Simulation summary

| crystal | functional | energy relative to the initial configuration [eV] |
|---|---|---|
| Si: the Si(001) surface with 1 Ge, 1 P and 3 H added, structure a86d7f | PBEsol | -0.16 |